First-principles data

- m-hafnia, tin–tungsten complex (Sn<sub>Hf</sub>–W<sub>Hf</sub>), charge 0, spin 1, about C1 symmetry, nucleus: Hf with 7 O at 2.05 to 2.24 Å, 3.56 Å from the atom with the most spin, mean of 2 alike: DD-PBE0 on HSE06 geometries net spin on the atom (in its Voronoi cell) 0.003 electrons
- silanol-terminated alpha-cristobalite SiO<sub>2</sub> (101) surface, 4.9 OH nm⁻², all single silanols, etch step F2(g) → F (near the surface, with no covalent bond to it) + F (on the site's own Si), with none of the surface's bonds parted, where F isn't free, but shares its unpaired electron with O, 2.1 Å away (the first reaction of F2 near the Si-O back bond of (*O)3SiF), 1.63 nm² cell: HSE06-D3(BJ)//r2SCAN+rVV10 with a CCSD(T) cluster correction (remark: not checked against measurements) adsorption energy before reaction (negative if bound) -0.12 eV